Calculated properties

| formula | symmetry | functional | single-layer strain on separation from the parent crystal [%] | bulk interlayer spacing [Å] | shortest interlayer contact [Å] |
|---|---|---|---|---|---|
| Ba2CuAu | R3m | r2SCAN+rVV10 | -0.3 | 8.20 | 4.87 |
| Pd$_{5}$SbSe$_{2}$ | No. 139 | r2SCAN+rVV10 | -0.3 | 8.86 | 3.58 |
| ordered Mg$_{0.25}$Cd$_{0.75}$Cl$_{2}$ | No. 166 | r2SCAN+rVV10 | -0.2 | 5.83 | 3.64 |
| Pr2GeBrCl | P3m1 | r2SCAN+rVV10 | -0.4 | 9.49 | 3.74 |
| VBrCl | No. 156 | r2SCAN+U+rVV10 | 0.0 | 6.00 | 3.75 |
| BiNi$_{2}$Te$_{2}$ | No. 166 | r2SCAN+rVV10 | -1.1 | 8.49 | 3.63 |
| MnGe2Se4 | R-3m | r2SCAN+rVV10 | 0.0 | 12.79 | 3.77 |
| Sr$_{2}$IrAl | No. 160 | r2SCAN+rVV10 | 1.4 | 8.29 | 4.68 |
| Cu$_{2}$Te$_{3}$ | No. 166 | r2SCAN+rVV10 | -3.8 | 8.29 | 3.32 |
| Nb$_{3}$TeBr$_{4}$Cl$_{3}$ | No. 156 | r2SCAN+rVV10 | 0.2 | 6.60 | 3.57 |